Computed values

r2SCAN run on TiMn2Be [Fm-3m] finished: lattice mismatch strain with GaAs(111) for the best simple match that retains symmetry = 2.4 %
r2SCAN run on TiCo3 [Fm-3m] finished: lattice mismatch strain with GaAs(111) for the best simple match that retains symmetry = 2.0 %